First-principles data

Task: estimate the PBEsol result for Nb$_{6}$Ta (space group I4/mmm, No. 139) (+1.6% biaxial strain in the (001) plane) (remark: doubtful).
Answer: strain-induced change in total energy 5.551 meV/atom

Task: estimate the MACE-MPA-0 (machine-learned potential) result for Ga$_{3}$Ge$_{2}$O$_{14}$Sr$_{3}$Ta (space group P321, No. 150) (+1% biaxial strain in the (0001) plane).
Answer: strain-induced change in total energy 1.222 meV/atom and mean biaxial stress (tension positive) 1.367 GPa

Task: estimate the PBEsol result for Y2NiAl4Ge2 (space group I4/mmm) (-1.2% biaxial strain in the (110) plane).
Answer: strain-induced change in total energy 3.886 meV/atom and mean biaxial stress (tension positive) -2.922 GPa

Q: What does PBEsol give for Al$_{3}$As$_{8}$Ga$_{3}$In$_{2}$ (space group P3m1, No. 156) (-1.6% biaxial strain in the (10-10) plane)?
A: The strain-induced change in total energy is 5.459 meV/atom and the mean biaxial stress (tension positive) is -2.234 GPa.

Task: estimate the MEAM (force field) result for Co3Cu (space group P-6m2) (-0.8% biaxial strain in the (0001) plane).
Answer: strain-induced change in total energy 1.589 meV/atom and mean biaxial stress (tension positive) -2.833 GPa

Q: What does PET-OMat-S+D3(BJ) (machine-learned potential) give for Ga6AlBN4As4 (space group P1) (+1.5% biaxial strain in the (001) plane)?
A: The strain-induced change in total energy is 4.363 meV/atom and the mean biaxial stress (tension positive) is 2.898 GPa.

Task: estimate the EAM (force field) result for eta2-AlCu (+2.25% biaxial strain in the (001) plane, other dimensions held).
Answer: strain-induced change in total energy 15.95 meV/atom and mean biaxial stress (tension positive) 7.691 GPa

Task: estimate the GAM result for Al$_{6}$C$_{3}$N$_{2}$ (space group R$\bar{3}$m, No. 166) (-1% uniaxial strain along [1-100]).
Answer: strain-induced change in total energy 0.943 meV/atom and stress along the uniaxial loading direction (positive for tension) -2.438 GPa

Q: What does PBEsol give for AgLa$_{5}$S$_{8}$ (space group I$\bar{4}$, No. 82) (-0.8% biaxial strain in the (100) plane)?
A: The strain-induced change in total energy is 1.213 meV/atom and the mean biaxial stress (tension positive) is -1.179 GPa.

Q: What does PBEsol give for In4AlGa5As8Bi2 (space group C2) (+0.75% shear strain between [010] and [100])?
A: The strain-induced change in total energy is 0.171 meV/atom and the shear stress τ is 0.280 GPa.

Q: What does PET-MAD-S 1.6 (machine-learned potential) give for MoN$_{4}$Zr$_{4}$ (space group I4/m, No. 87) (-1.5% biaxial strain in the (001) plane)?
A: The strain-induced change in total energy is 9.790 meV/atom and the mean biaxial stress (tension positive) is -8.463 GPa.

Task: estimate the PET-MAD-S 1.6 (machine-learned potential) result for ordered Sn$_{0.5}$Ge$_{1.5}$Pb$_{3}$ (space group I$\bar{4}$m2, No. 119) (+3% biaxial strain in the (001) plane).
Answer: strain-induced change in total energy 9.833 meV/atom and mean biaxial stress (tension positive) 1.439 GPa

Q: What does r2SCAN give for ordered Mg$_{0.5}$Zn$_{0.5}$O (space group Cm, No. 8) (+0.8% biaxial strain in the (001) plane)?
A: The strain-induced change in total energy is 0.876 meV/atom and the mean biaxial stress (tension positive) is 1.548 GPa.

Q: What does PET-MAD-S 1.6 (machine-learned potential) give for A15 IrV$_{3}$ (+3% shear strain between [110] and [001])?
A: The strain-induced change in total energy is 4.447 meV/atom and the shear stress τ is 3.549 GPa.

Task: estimate the r2SCAN+rVV10 result for Ga$_{2}$Ge$_{2}$Te$_{5}$ (space group P$\bar{3}$m1, No. 164) (+0.5% biaxial strain in the (0001) plane) (remark: doubtful).
Answer: strain-induced change in total energy 0.261 meV/atom

Q: What does rVV10 give for CH$_{7}$N$_{7}$O$_{4}$ (space group Pc, No. 7) (+3.6% biaxial strain in the (001) plane, other dimensions held)?
A: The strain-induced change in total energy is 2.608 meV/atom and the mean biaxial stress (tension positive) is 1.129 GPa.

Q: What does r2SCAN+D3(BJ)-ATM give for tetragonal S$_{2}$Si (space group I$\bar{4}$2d, No. 122) (+2.4% shear strain between [110] and [001])?
A: The strain-induced change in total energy is 1.572 meV/atom and the shear stress τ is 0.966 GPa.

Task: estimate the r2SCAN result for CaO$_{8}$Pd$_{4}$ (space group R$\bar{3}$m, No. 166) (-3% biaxial strain in the (0001) plane) (remark: doubtful).
Answer: strain-induced change in total energy 18.98 meV/atom

Task: estimate the rigid-ion Morse (force field) result for O$_{2}$Sn (space group Fd$\bar{3}$m, No. 227) (+1.5% shear strain between [110] and [001]).
Answer: strain-induced change in total energy 0.783 meV/atom and shear stress τ 1.115 GPa

Q: What does MACE-MPA-0 (machine-learned potential) give for Mg$_{2}$S$_{5}$Se$_{2}$Sn$_{5}$ (space group R3m, No. 160) (-2.4% biaxial strain in the (10-10) plane)?
A: The strain-induced change in total energy is 6.716 meV/atom and the mean biaxial stress (tension positive) is -1.821 GPa.

Task: estimate the r2SCAN result for FK$_{3}$O$_{4}$Se (space group I4/mcm, No. 140) (+2.25% shear strain between [100] and [001]).
Answer: strain-induced change in total energy 0.684 meV/atom and shear stress τ 0.579 GPa

Task: estimate the PET-OMat-S (machine-learned potential) result for CdGaLiSe$_{4}$Zn (space group I$\bar{4}$, No. 82) (+2.25% biaxial strain in the (110) plane, other dimensions held).
Answer: strain-induced change in total energy 7.538 meV/atom and mean biaxial stress (tension positive) 2.016 GPa

Task: estimate the r2SCAN result for F$_{8}$TlV (space group Amm2, No. 38) (+2% uniaxial strain along [001]).
Answer: strain-induced change in total energy 0.350 meV/atom and stress along the uniaxial loading direction (positive for tension) 0.577 GPa

Task: estimate the PBEsol result for Au3Cu (space group Pm-3m) (+1% biaxial strain in the (110) plane).
Answer: strain-induced change in total energy 1.223 meV/atom and mean biaxial stress (tension positive) 1.735 GPa